Simulation summary

Calculations on rhombohedral lanthanum cobalt silicide LaCo$_2$Si in R$\bar{3}$m with PBEsol yield a ΔH$_f$ of -0.50 eV atom⁻¹.
Calculations on rhombohedral CdGeBr$_6$ in R$\bar{3}$ with r²SCAN yield a ΔH$_f$ of -0.75 eV atom⁻¹.
With vdW-DF-cx, we obtain for Au2Ni3AgIn2 in C222 a ΔH$_f$ of 0.05 eV atom⁻¹.
With PBEsol, we obtain for trigonal In$_3$AlN$_3$As in P3m1 a ΔH$_f$ of -0.11 eV atom⁻¹.
With r2SCAN+rVV10, we obtain for YSI in Pmmn a ΔH$_f$ of -2.27 eV atom⁻¹.
Calculations on cubic BaSrAlNbO$_6$ in F$\bar{4}$3m with PBEsol yield a ΔH$_f$ of -3.12 eV atom⁻¹.
With HSE06, we obtain for trigonal W$_3$VSi$_2$C$_6$ in P3m1 a ΔH$_f$ of 0.36 eV atom⁻¹.
Calculations on hexagonal hafnium gold aluminum silicide Hf$_3$AuAl$_3$Si$_2$ in P$\bar{6}$2m with PBEsol yield a ΔH$_f$ of -0.57 eV atom⁻¹.
With r²SCAN, we obtain for orthorhombic LaYSn$_2$ intermetallic in Amm2 a ΔH$_f$ of -0.87 eV atom⁻¹.
With PBEsol, we obtain for cubic YNi$_4$In intermetallic in F$\bar{4}$3m a ΔH$_f$ of -0.41 eV atom⁻¹.
Calculations on hexagonal Ba$_3$Pb$_3$Sr$_2$Ta$_4$O$_{18}$ in P$\bar{6}$ with HSE06 yield a ΔH$_f$ of -2.65 eV atom⁻¹.
With r²SCAN, we obtain for rhombohedral In$_4$AlPAs$_4$ in R3m a ΔH$_f$ of -0.42 eV atom⁻¹.
With HSE06, we obtain for monoclinic In$_2$SbGaAlAs$_5$ in Cm a ΔH$_f$ of -0.24 eV atom⁻¹.
With BEEF-vdW, we obtain for orthorhombic BaSrAu$_4$ intermetallic in Immm a ΔH$_f$ of -0.79 eV atom⁻¹.
With PBEsol, we obtain for Sc6Tl2InS3 in C2/m a ΔH$_f$ of -1.24 eV atom⁻¹.
Calculations on rhombohedral gallium aluminum antimonide GaAl$_4$Sb$_5$ in R3m with PET-OMAD-S+D3(BJ) (machine-learned potential) yield a ΔH$_f$ of -0.04 eV atom⁻¹.